Calculations on As1 Cu1 K1 O4 (I-4, no. 82) with r2SCAN shifted to the HSE06 gap yield a refractive index at 589 nm (across c) of 1.75 and a refractive index at 589 nm (along c) of 1.66. With HSE06 hybrid DFT, we obtain for LiCuGa2S4 (I-4) a calculated band gap of 2.95 eV. Calculations on Ag1 Cs2 F6 Ga1 (Fm-3m, no. 225) with r2SCAN meta-GGA yield a volume of 17.0 Å³/atom. With r2SCAN+rVV10 shifted to the HSE06 gap, we obtain for Ag1 Br1 Cl6 Rb2 (I4/mmm, no. 139) a refractive index at 589 nm (across c) of 1.97 and a refractive index at 589 nm (along c) of 2.20. Calculations on Ga1 K1 O12 P4 (C2/m, no. 12) with HSE06 hybrid DFT yield a calculated least direct gap of 6.80 eV and a calculated band gap with spin-orbit coupling of 6.80 eV. Calculations on Al4 Mo2 Yb1 (I4/mmm, no. 139) with r2SCAN meta-GGA yield a volume of 17.1 Å³/atom. With r2SCAN+rVV10, we obtain for C7H4Ag2O6S (P-1, no. 2) an electrons per atom (filled shells, O 2p) of 4.8, a band centre from the valence band top (filled shells, O 2p) of -4.38 eV, an electrons per atom (filled shells, S 3p) of 1.4 and a band centre from the valence band top (filled shells, S 3p) of -7.58 eV. With r2SCAN+U+rVV10 shifted to the HSE06 gap, we obtain for InVF3 (C2/m) a refractive index at long wavelengths of 1.97, an electronic permittivity of 3.87, a refractive index at 589 nm of 2.24, a birefringence at long wavelengths of 0.242, a birefringence at 589 nm of 0.447 and an onset of direct absorption at 1 per μm of 2.06 eV. Calculations on Sr2Au3AlSn4 (P-4m2) with r2SCAN meta-GGA yield a volume of 24.9 Å³/atom. Calculations on Ir2 Si2 Y1 (I4/mmm, no. 139) with r2SCAN meta-GGA yield a states at Fermi level with spin-orbit coupling of 0.35 per eV per atom and a cohesive energy with spin-orbit coupling of 6.39 eV/atom. With r2SCAN+rVV10 shifted to the HSE06 gap, we obtain for Cl2 Ge1 Nd2 (P-3m1, no. 164) a refractive index at 589 nm (across c) of 1.46 and a refractive index at 589 nm (along c) of 3.22. With r2SCAN meta-GGA, we obtain for Fe1 Nb2 Si3 (P63/mmc, no. 194) a field gradient Vzz (Nb) of -3.94 ×10²¹ V/m², a field gradient's asymmetry (Nb) of 0.00, a quadrupole coupling size (Nb) of 30.5 MHz, a highest NQR line (Nb) of 5.08 MHz, a field gradient Vzz (Fe) of -4.20 ×10²¹ V/m² and a field gradient's asymmetry (Fe) of 0.00.